First-principles data

Task: estimate the transition-state theory on HSE06-D3(BJ)//r2SCAN+rVV10 result for tris(tert-butoxy)(hydroxy)silane adsorbed on a full inhibitor layer of (dimethylamino)trimethylsilane (bound by SiMe3(NMe2) + H* → SiC3H9* + C2H7N; 2.8 per nm²) on amorphous SiO2 with 4.1×10¹⁴ OH/cm² (1.45 nm² cell, gas at 10 Pa) (remark: not checked against measurements; one patch of a glass that a learned potential made; the slab has a lower form; with estimated vibrations).
Answer: log10(equilibrium coverage) of the molecularly adsorbed species at 250 °C, as a fraction of sites and with reactions neglected -8.9